DFT results

formula, space group, theory, magnetic moment [Bohr magnetons per atom]
Mg2Sc2MnS6, C2/m, DFT-PBEsol, 0.5